Q: What does r2SCAN meta-GGA give for BC3Co8 (space group C2/m) (remark: doubtful: the cell and its end members may not have kept one structure)?
A: The mixing enthalpy with respect to Pnnm Co2C and Pnnm Co2B is 7.445 meV per atom.